## gold dioxide (AuO2) (R-3m)
MACE-MPA-0 (machine-learned potential) results
remark: doubtful: it includes the strain energy of another functional's geometry
energy relative to the Fmmm phase (form 1): -137.8 meV per atom